[r2SCAN+rVV10] α-In2Se3 bilayer with outward-facing fourfold-coordinated sides along the AbBcA BaCcB → AbBcA CbAaC sliding path, at -1% biaxial strain, sites lettered from the bottom, anions in capitals (remark: this method missed its lab check; a layer's own planes slip at some shifts, so it may keep its form only by symmetry): shear soliton width (Frenkel-Kontorova model) = 3.61 nm
[rev-vdW-DF2] bilayer WSe2 (0° twist, sliding from AbA BcB to AbA CaC), at -1% biaxial strain, sites lettered from the bottom, anions in capitals (remark: the same calculation in r2SCAN+rVV10 missed its lab check; sensitive to the choice of valence shells): shear soliton width (Frenkel-Kontorova model) = 4.26 nm
[LDA] antiparallel-stacked SnSe2 bilayer (interlayer sliding, AbC AcB → AbC BaC), sites lettered from the bottom, anions in capitals (remark: the same calculation in r2SCAN+rVV10 missed its lab check): shear soliton width (Frenkel-Kontorova model) = 2.69 nm